Computed values

crystal & symmetry & system & theory & result \\
\hline
TaCo$_{2}$B (011) surface & P2$_{1}$/c & Co-terminated, with B beneath & r2SCAN meta-GGA & local moment on the cobalt atoms nearest the surface 1.51 Bohr magnetons \\
C$_{16}$H$_{12}$NiO$_{12}$ (011) surface & P$\bar{1}$ & O-terminated, with H and CH beneath & r2SCAN+rVV10 & local moment on the nickel atoms nearest the surface 1.68 Bohr magnetons \\
BaMn(PO$_{4}$)F$_{2}$ (001) surface & P2$_{1}$/c & O-terminated, with O (out of BaPO), F, BaP (out of BaPO) and O beneath & r2SCAN+U & local moment on the manganese atoms nearest the surface 3.28 Bohr magnetons \\
Cu$_{5}$V$_{2}$O$_{10}$ (10$\bar{2}$) surface & P2$_{1}$/c & Cu-terminated, with O beneath & r2SCAN meta-GGA & local moment on the copper atoms nearest the surface 0.57 Bohr magnetons \\
CeIr2Ge2 & P4/nmm & (112) surface, ending in IrGe over Ce2Ir2Ge2 & r2SCAN meta-GGA & local moment on the cerium atoms nearest the surface 0.95 Bohr magnetons \\
BaLaMgRuO$_{6}$ (100) surface & I$\bar{4}$ & terminated by half a layer of O, with half a layer of O and BaLaMgRuO$_{2}$ beneath & r2SCAN meta-GGA & local moment on the ruthenium atoms nearest the surface 1.34 Bohr magnetons \\
SrCo$_{2}$As$_{2}$ (001) surface & I4/mmm & terminated by half a layer of Sr, with As beneath & r2SCAN meta-GGA & local moment on the cobalt atoms nearest the surface 1.15 Bohr magnetons \\
LiBa2OsO6 & Fm-3m & (111) surface, ending in half a plane of Li over BaO3 & r2SCAN meta-GGA & local moment on the osmium atoms nearest the surface 0.39 Bohr magnetons \\
VRhAs & Pnma & (210) surface, ending in As over V & r2SCAN meta-GGA & local moment on the vanadium atoms nearest the surface 2.09 Bohr magnetons \\
ScMnAsO (102) surface & P4/nmm & MnO-terminated, with As beneath & r2SCAN meta-GGA & local moment on the manganese atoms nearest the surface 4.00 Bohr magnetons \\
Co$_{6}$Al$_{5}$Si (010) surface & Cmmm & Co$_{2}$Al$_{2}$-terminated, with Co$_{2}$AlSi beneath & r2SCAN meta-GGA & local moment on the cobalt atoms nearest the surface 0.99 Bohr magnetons \\
cubic Rb$_{2}$KFeF$_{6}$ (100) surface & - & terminated by half a layer of Rb, with F beneath & r2SCAN+U & local moment on the iron atoms nearest the surface 4.06 Bohr magnetons \\
LuMoO$_{4}$ (11$\bar{1}$) surface & C2/c & terminated by half a layer of O, with Mo beneath & r2SCAN+U & local moment on the molybdenum atoms nearest the surface 0.41 Bohr magnetons \\
Heusler Ni$_{2}$MnSn (110) surface & Fm$\bar{3}$m & Ni$_{2}$MnSn-terminated, with Ni$_{2}$MnSn beneath & r2SCAN meta-GGA & local moment on the manganese atoms nearest the surface 4.09 Bohr magnetons \\
V$_{4}$SiSe$_{4}$S$_{4}$ (210) surface & F$\bar{4}$3m & terminated by Se (out of VSe), with S (out of SeS$_{2}$), V, SeS (out of SeS$_{2}$), V (out of VSe) and Si beneath & r2SCAN meta-GGA & local moment on the vanadium atoms nearest the surface 0.84 Bohr magnetons \\
orthorhombic CrB (001) surface & - & CrB-terminated, with CrB beneath & r2SCAN meta-GGA & local moment on the chromium atoms nearest the surface 2.40 Bohr magnetons \\
half-Heusler MnAuSn (100) surface & - & terminated by half a layer of Au, with MnSn beneath & r2SCAN meta-GGA & local moment on the manganese atoms nearest the surface 4.25 Bohr magnetons \\
MgCo2(PO4)2 & P21/c & (010) surface, ending in half a plane of Mg over O & r2SCAN+U & local moment on the cobalt atoms nearest the surface 2.45 Bohr magnetons \\
SrV$_{3}$O$_{7}$ (100) surface & Pnma & Sr-terminated, with 2 O, O and 2 V beneath & r2SCAN+U & local moment on the vanadium atoms nearest the surface 0.70 Bohr magnetons \\
L12 MnPt3 & Pm-3m & (111) surface, ending in MnPt3 over MnPt3 & r2SCAN meta-GGA & local moment on the manganese atoms nearest the surface 4.25 Bohr magnetons \\
Sr2CoGe2O7 & P-421m & (100) surface, ending in O over Sr & r2SCAN+U & local moment on the cobalt atoms nearest the surface 2.41 Bohr magnetons \\
Fe$_{3}$CoAl$_{4}$ (104) surface & P4/mmm & Fe$_{3}$CoAl$_{4}$-terminated, with Fe$_{3}$CoAl$_{4}$ beneath & r2SCAN meta-GGA & local moment on the iron atoms nearest the surface 2.62 Bohr magnetons; local moment on the cobalt atoms nearest the surface 1.16 Bohr magnetons \\
spinel Cu$_{2}$GeO$_{4}$ (001) surface & - & terminated by half a layer of Cu, with 2 O beneath & r2SCAN meta-GGA & local moment on the copper atoms nearest the surface 0.57 Bohr magnetons \\
Ni3Pt4Sn & I4/mmm & (001) surface, ending in half a plane of NiSn over 2 Pt & r2SCAN meta-GGA & local moment on the nickel atoms nearest the surface 0.80 Bohr magnetons \\